First-principles data

compound; space group; case; theory; bulk modulus [GPa]; expt.
Ta2CuAl; P4/mmm; -; PET-OMat-S (machine-learned potential); 164; -
zinc-blende GaP; No. 216; -; PBEsol; 85; bulk modulus = 88.2 GPa (zincblende, ultrasonic)
Zr₂HfCN₂; No. 139; -; PBEsol; 265; -
pyrite-type CoSe₂; -; -; PET-OMAD-S (machine-learned potential); 123; -
CaAl2Si2-type BaMg₂As₂; -; -; PBEsol; 49; -
HfPtSi; No. 216; -; PBEsol; 177; -
ordered In₀.₅Ga₀.₅N; No. 122; -; PBEsol; 159; -
Ta2Co; I4/mcm; -; PBEsol; 241; -
Ni3S2; R32; -; PBEsol; 148; -
zinc-blende AlSb; -; -1.5% strain applied along the [110] axis; PBEsol; 56; unstrained AlSb (F-43m): bulk modulus = 59 GPa (polycrystal, 298 K)
zinc-blende ZnS; No. 216; -1% equibiaxial strain in (001); PBEsol; 83; unstrained ZnS (cubic, F-43m): bulk modulus = 78 GPa (polycrystal, 293 K)
KAgF₄; No. 140; -; PBEsol; 26; -
ScYN₂; No. 160; -; PET-OMAD-S (machine-learned potential); 126; -
ordered AlP₀.₇₅As₀.₂₅; No. 160; -; PBEsol; 83; -
LiYS₂; No. 166; -; PET-OMAD-S (machine-learned potential); 51; -
Ta2AsP; Pc; -; PBEsol; 205; -
TaNb; P4/nmm; -; r2SCAN; 189; -
ordered AgAl₀.₅Ga₀.₅Te₂; No. 82; -; PBE; 42; -
Heusler LuPd2Pb; Fm-3m; -; PET-OMAD-S (machine-learned potential); 106; -
ordered Sc₀.₂₅In₀.₂₅Al₀.₅N; No. 99; -; PBEsol; 208; -
MoRuNiAl; No. 99; -; PBEsol; 229; -
Ga₃N₂As; No. 119; -; PET-OMAD-S (machine-learned potential); 123; -
ordered Sc₀.₅Al₀.₅N; No. 156; -1.5% equibiaxial strain in (0001); PBEsol; 174; -
hexagonal NbB₂; -; -; PBEsol; 303; -
PbFI; No. 129; -; PBEsol; 20; -
Mo3ZrN4; P-6m2; -; SevenNet-0 (machine-learned potential); 295; -
Ta₃AlC; No. 221; -; PET-OMAD-S (machine-learned potential); 211; -
3C-SiC; -; +2% strain applied along the [110] axis; PBEsol; 210; unstrained SiC (cubic, F-43m): bulk modulus = 225 GPa
scheelite-type PbWO4; I41/a; -; PET-OMAD-S (machine-learned potential); 70; bulk modulus = 64 GPa (scheelite type, 298 K, K' fixed at 4)
ordered Cs₀.₂₅Rb₀.₇₅I; No. 221; -; PBEsol; 11; -
hexagonal close-packed Na; -; -; LDA; 9; Na (Im-3m): bulk modulus = 6.3 GPa (299 K, direct isothermal compression)
delafossite CuInO₂; No. 166; at p = 1.5 GPa; PBEsol; 142; -